Simulation summary

MoSi2(001) [I4/mmm] deposited on NbO(100) [Pm-3m] / r²SCAN+rVV10 / work of separation (WoS): 3.94 J/m² / minimum atom–atom distance between film and substrate: 2.44 Å / contact potential across the interface: 1.56 eV
SrSn(010) [Cmcm] deposited on RhTe(10-10) [P6_3/mmc] / r²SCAN+rVV10 / work of separation (WoS): 1.05 J/m² / minimum atom–atom distance between film and substrate: 3.13 Å / contact potential across the interface: -2.67 eV